Calculated properties

Si(100)-(2×1), with one OH and one H on each dimer, and every OH on the same side of the row, then modified (OH replaced by Cl: 3.4 per nm²), recoil ejection of Cl from the surface, kick along the outward normal to the Cl atom, which has 1 Cl-Si bond to the surface and is outermost, 1.18 nm² cell at 0 K | HSE06 on r²SCAN geometries (remark: the same calculation in r2SCAN missed its lab check on differences between elements' cohesive energies) | energy to remove a neutral Cl atom to infinity without relaxation 4.13 eV